We ran DFT (PBEsol) on Fe substituting for Ge in LiNbO3-type ZnGeO3 (R3c) (1 in 8) and found that its cell spin magnetic moment is 4 μ_B and its largest atomic spin magnetic moment is 3.095 μ_B.